DFT results

[HSE06 hybrid DFT] MgSc3Ag2 (P4/mmm): frequency of the lowest Γ-point optical mode (negative values denote imaginary frequencies) = 75.34 cm⁻¹